Simulation summary

Task: estimate the r²SCAN result for orthorhombic Zn2TaN3 (Cmc2_1).
Answer: B/G 2.59, speed of longitudinal sound waves 5.52 km s⁻¹, sound velocity vT (shear mode) 2.79 km s⁻¹, average acoustic velocity 3.12 km s⁻¹, Debye characteristic temperature 400 K and minimum lattice thermal conductivity κ_min 1.1 W m-1 K-1